First-principles data

crystal; symmetry; method; atomic volume [Å³/atom]
boron antimonide (BSb); F4̄3m, no. 216; LDA; 17.5